Calculated properties

reconstructed F-terminated amorphous SiO$_{2}$, one impact of a neutral 25 eV Xe atom, at normal incidence, lateral offsets 0.56 Å from F (1.4 Å down from the top) and 0.92 Å from Si (2.3 Å down from the top), surface at 0 K, at F$_{max}$ on the projectile
functional: r2SCAN+rVV10 on r2SCAN geometries
remark: not checked against measurements; one trajectory, not a mean; a learned potential made the glass
potential energy change ΔE$_{pot}$ from the resting slab and far-off projectile: 4.30 eV

clean monoclinic HfO$_{2}$($\bar{1}$11) surface, one impact of a neutral 50 eV Ne atom, at normal incidence, lateral offsets 0.80 Å from O (1.2 Å down from the top) and 1.59 Å from Hf (1.2 Å down from the top), surface at 0 K, at F$_{max}$ on the projectile
functional: r2SCAN+rVV10 on r2SCAN geometries
remark: not checked against measurements; one trajectory, not a mean
potential energy change ΔE$_{pot}$ from the resting slab and far-off projectile: 17.56 eV

Si(100)-2×1 fully covered by F-Si-Si-F dimers, one impact of a neutral 25 eV H atom, impinging along the normal, aimed 0.1 Å from the highest Si, with the line 0.59 Å from an F atom 1.5 Å over the top and 0.10 Å from an Si atom in the top level, surface at 0 K, at maximum projectile force
functional: DFT (r2SCAN)
remark: not checked against measurements; the pseudopotentials make the closest collision's repulsion too low; one trajectory, not a mean
potential energy change ΔE$_{pot}$ from the resting slab and far-off projectile: 18.78 eV

bare (100) face of W, one impact of a neutral 25 eV He atom, 0 K slab, normal-incidence trajectory whose line lies 1.86 Å and 1.91 Å from two W atoms at the top, taken at the projectile's force maximum
functional: DFT (r2SCAN)
remark: not checked against measurements; one trajectory, not a mean
potential energy change ΔE$_{pot}$ from the resting slab and far-off projectile: 22.33 eV

bare Ru(0001), one impact of a neutral 35 eV Ar atom, incident along the normal, on a line that passes 0.77 Å from Ru at the top and 1.30 Å from Ru 2.0 Å below the top, slab at 0 K, at the moment of the greatest force on the projectile
functional: RPBE on r2SCAN geometries
remark: not checked against measurements; one trajectory, not a mean
potential energy change ΔE$_{pot}$ from the resting slab and far-off projectile: 21.81 eV

dimerized Si$_{0.5}$Ge$_{0.5}$(100) (2×1) with one Cl adsorbed on every dimer atom, one impact of a neutral 35 eV Ar atom, normal incidence (polar angle 0°), impact parameter 0.1 Å to the highest atom (Cl), 0.10 Å to Cl 2.0 Å above the top and 0.75 Å to Ge at the top, slab temperature 0 K, at the force maximum on the projectile
functional: PBEsol on r2SCAN geometries
remark: not checked against measurements; one trajectory, not a mean
potential energy change ΔE$_{pot}$ from the resting slab and far-off projectile: 17.88 eV

unsupported ML h-BN, one impact of a neutral 5 eV Cl atom, incident along the normal, aimed at a point 0.1 Å from the highest B atom, on a line that passes 0.10 Å from B at the top and 1.38 Å from N at the top, slab at 0 K, at the moment of the greatest force on the projectile
functional: r2SCAN+rVV10 on r2SCAN geometries
remark: not checked against measurements; one trajectory, not a mean
potential energy change ΔE$_{pot}$ from the resting slab and far-off projectile: 2.90 eV

pristine TiN(100), one impact of a neutral 15 eV Ar atom, θ$_{i}$ = 0°, aim point 0.1 Å off the centre of the largest gap between the top atoms, impact parameters 1.40 Å and 1.58 Å to two N atoms at the top, T = 0 K, at the instant of maximum force on the projectile
functional: RPBE on r2SCAN geometries
remark: not checked against measurements; one trajectory, not a mean
potential energy change ΔE$_{pot}$ from the resting slab and far-off projectile: 10.14 eV

substrate-free graphene, one impact of a neutral 5 eV F atom, incident along the normal, aimed at a point 0.1 Å from the highest C atom, on a line that passes 0.10 Å from C at the top and 1.36 Å from C at the top, slab at 0 K, at the moment of the greatest force on the projectile
functional: DFT (r2SCAN)
remark: not checked against measurements; one trajectory, not a mean
potential energy change ΔE$_{pot}$ from the resting slab and far-off projectile: 3.11 eV

reconstructed F-terminated amorphous Al$_{2}$O$_{3}$, one impact of a neutral 25 eV Ar atom, impinging along the normal, aimed 0.1 Å from the highest Al, with the line 0.84 Å from an F atom 1.3 Å over the top and 0.10 Å from an Al atom in the top level, surface at 0 K, at maximum projectile force
functional: RPBE on r2SCAN geometries
remark: not checked against measurements; one trajectory, not a mean; a learned potential made the glass
potential energy change ΔE$_{pot}$ from the resting slab and far-off projectile: 7.00 eV

bare (110) face of Mo, one impact of a neutral 50 eV Ar atom, θ$_{i}$ = 0°, aim point 0.1 Å off the centre of the largest gap between the top atoms, impact parameters 1.56 Å and 1.72 Å to two Mo atoms at the top, T = 0 K, at the instant of maximum force on the projectile
functional: RPBE on r2SCAN geometries
remark: not checked against measurements; one trajectory, not a mean
potential energy change ΔE$_{pot}$ from the resting slab and far-off projectile: 29.39 eV

bare Cu(111), one impact of a neutral 50 eV Ar atom, incident at 30° from the normal, on a line that passes 0.44 Å from Cu at the top and 1.77 Å from Cu at the top, slab at 0 K, at the moment of the greatest force on the projectile
functional: DFT (r2SCAN)
remark: not checked against measurements; one trajectory, not a mean
potential energy change ΔE$_{pot}$ from the resting slab and far-off projectile: 27.61 eV